DFT results

1. Ba4OI6 (space group P63mc): r²SCAN+rVV10 electron density of states mass 4.5 m_e, effective density of conduction states at 300 K 2.4e+20 per cm³, distance to the next conduction band 0.00 eV, hole mass 8.1 m_e, hole density of states mass 11 m_e, effective density of valence states at 300 K 8.7e+20 per cm³
2. NiMn5S8 (space group F-43m): r2SCAN permittivity at 633 nm (ε1) 6.3, permittivity at 633 nm (ε2) 6.8
3. Rb3Sn2(SO4)2Cl3 (space group C2/m): r²SCAN shifted to the HSE06 gap refractive index at 589 nm (at 22° from a) 1.73, refractive index at 589 nm (along b) 1.79, refractive index at 589 nm (at 28° from c) 1.79
4. Sc2HfPd5 (space group Pbam): r2SCAN mean Bader charge (Sc) 1.65 e, mean Bader charge (Hf) 1.73 e, mean Bader charge (Pd) -1.01 e